DFT results

compound & space group & functional & theoretical energy band gap [eV] \\
\hline
AlBN₂ & Cm, no. 8 & HSE06 & 4.22 \\